{"formula": "titanium gallium boride (Ti3GaB)", "sg": "Pm-3m", "xc": "HSE06", "bulk elastic modulus [GPa]": 145}
{"formula": "Hf3C2N", "sg": "I4/mmm", "xc": "HSE06", "bulk elastic modulus [GPa]": 261}
{"formula": "NaScIn2Cl6", "sg": "R3", "xc": "PBEsol", "bulk elastic modulus [GPa]": 18}
{"formula": "potassium lanthanum selenide (KLaSe2)", "sg": "P63/mmc", "xc": "LDA", "bulk elastic modulus [GPa]": 38}
{"formula": "Pt2GeO6", "sg": "C2/m", "xc": "rVV10", "bulk elastic modulus [GPa]": 83}
{"formula": "BaNa2Mg", "sg": "Fm-3m", "xc": "HSE06", "bulk elastic modulus [GPa]": 12}
{"formula": "ordered Mg0.25Cd0.75Se", "sg": "P-43m", "xc": "r2SCAN", "bulk elastic modulus [GPa]": 51}
{"formula": "Sc3MgAg2 intermetallic", "sg": "P4/mmm", "xc": "HSE06", "bulk elastic modulus [GPa]": 66}